First-principles data

Q: What does DD-r²SCAN give for N on O's site next to Nb on Hf's site in monoclinic HfO2 (P21/c) (in its lowest form at each charge) (remark: the pair may not be bound; the supercell may bias an open shell's anisotropy; not checked against measurements)?
A: The slope of the formation energy with tensile biaxial strain in the (001) plane (charge -2, Fermi level at the valence band top) is -120 meV/% and the slope of the formation energy with tensile strain under uniaxial stress along [100] (charge -2, Fermi level at the valence band top) is -134 meV/%.

Task: estimate the r²SCAN result for N on O's site next to N on O's site in alpha-quartz SiO2 (P3221) (in its lowest form at each charge) (remark: the supercell may bias an open shell's anisotropy; depends on the cell's size; not checked against measurements).
Answer: slope of the formation energy with tensile biaxial strain in the (001) plane (charge +1, Fermi level at the valence band top) 141 meV/%, slope of the formation energy with tensile strain under uniaxial stress along [100] (charge +1, Fermi level at the valence band top, minimum over orientations) -4 meV/% and slope of the formation energy with tensile strain under uniaxial stress along [100] (charge +1, Fermi level at the valence band top, maximum over orientations) 136 meV/%

Task: estimate the HSE result for Be$_\text{Ga}$-Zn$_\text{Ga}$ in monoclinic gallia (global-minimum configuration found for each charge state) (remark: the supercell may bias an open shell's anisotropy; not checked against measurements).
Answer: slope of the formation energy with tensile biaxial strain in the (001) plane (charge -1, Fermi level at the valence band top) 63 meV/% and slope of the formation energy with tensile strain under uniaxial stress along [100] (charge -1, Fermi level at the valence band top) 2 meV/%